Simulation summary

- AuZn in P213: DFT-LDA (remark: doubtful: the k-mesh, or the interpolation on it, may be too coarse) density of states within about 0.2 eV of the Fermi level 0.229 states/eV per atom
- Nb3AlC in Pm-3m: optB88-vdW density of states within about 0.2 eV of the Fermi level 1.367 states/eV per atom
- PdAl6Ge2 in P-62m: OFR2 density of states within about 0.2 eV of the Fermi level 0.301 states/eV per atom
- RhVZr2 in #123: optPBE-vdW density of states within about 0.2 eV of the Fermi level 1.221 states/eV per atom, mean Fermi velocity 2.981 10⁵ m/s
- AlCuPt2 in #123: r2SCAN meta-GGA density of states within about 0.2 eV of the Fermi level 0.183 states/eV per atom, mean Fermi velocity 6.297 10⁵ m/s, shear modulus (Hill average) 91.87 GPa, Young's modulus (Hill average) 241.9 GPa, elastic constant C11 330.8 GPa, elastic constant C12 152.1 GPa
- Mn3Al2Sn in P-3m1: DFT-LDA density of states within about 0.2 eV of the Fermi level 1.093 states/eV per atom, spin polarisation near the Fermi level -78.80 %, largest spin moment on one atom 1.406 μB
- NiRh2Ta in #123: LDA (VWN) density of states within about 0.2 eV of the Fermi level 0.855 states/eV per atom, mean Fermi velocity 2.733 10⁵ m/s
- HfPt2Se6 in #164, external pressure of 8 GPa: HSE06+D3(BJ) density of states within about 0.2 eV of the Fermi level 0.100 states/eV per atom
- PtWZr6 in #139, uniaxial strain ε = -2.4% along [110]: HSE06 hybrid DFT density of states within about 0.2 eV of the Fermi level 0.814 states/eV per atom, energy relative to the unstrained cell 6.522 meV/atom, uniaxial stress, positive in tension -4.350 GPa
- CuIn2Zr in #123: LAK density of states within about 0.2 eV of the Fermi level 0.341 states/eV per atom, mean Fermi velocity 6.301 10⁵ m/s
- NbRu3RhAl3 in Amm2: r2SCAN meta-GGA density of states within about 0.2 eV of the Fermi level 0.303 states/eV per atom
- Al3Ga3Y2 in #47: optB88-vdW density of states within about 0.2 eV of the Fermi level 0.404 states/eV per atom
- ScTi5 in #189: HSE06 hybrid DFT density of states within about 0.2 eV of the Fermi level 0.565 states/eV per atom
- In7Zn2 in P-31m, on the lattice of In7Pb2: HSE12s (remark: doubtful) density of states within about 0.2 eV of the Fermi level 0.517 states/eV per atom
- fluorite-type AuIn2: HSE06 hybrid DFT density of states within about 0.2 eV of the Fermi level 0.306 states/eV per atom, mean Fermi velocity 13.66 10⁵ m/s
- CHf2N3Ta2 in #47: LAK density of states within about 0.2 eV of the Fermi level 0.317 states/eV per atom
- HfTe2 (hafnium(IV) telluride) in #186, external pressure of 3 GPa: N12 density of states within about 0.2 eV of the Fermi level 0.326 states/eV per atom
- Zr3SnH in Pm-3m: HSE06 hybrid DFT density of states within about 0.2 eV of the Fermi level 0.851 states/eV per atom
- Ag2Cu2Sn in #107: DFT-LDA (remark: doubtful: it relaxed to a cell whose proportions differ from the given one's by over 8%) density of states within about 0.2 eV of the Fermi level 0.292 states/eV per atom
- Al2CTi6 in #189, lattice parameters set to Ti6Ga2C values: HSE12s density of states within about 0.2 eV of the Fermi level 0.430 states/eV per atom
- white tin (elemental tin), biaxially strained by +1.6% in the (100) plane: LAK density of states within about 0.2 eV of the Fermi level 0.488 states/eV per atom, mean Fermi velocity 12.26 10⁵ m/s, energy relative to the unstrained cell 3.653 meV/atom, mean in-plane stress, positive in tension 1.067 GPa
- Co2Al2Si in P-3m1, +1% uniaxial strain along [0001]: vdW-DF3-opt2 density of states within about 0.2 eV of the Fermi level 0.600 states/eV per atom, energy relative to the unstrained cell 0.754 meV/atom, uniaxial stress, positive in tension 2.471 GPa
- NiSi4TiZr2 in #6: DFT (PBEsol) density of states within about 0.2 eV of the Fermi level 0.488 states/eV per atom, shear modulus (Hill average) 37.38 GPa, Young's modulus (Hill average) 103.2 GPa, Poisson's ratio (Hill average) 0.380, longitudinal speed of sound in a polycrystal 5.933 km/s, transverse speed of sound in a polycrystal 2.607 km/s
- PtRh in #123: OFR2 density of states within about 0.2 eV of the Fermi level 1.742 states/eV per atom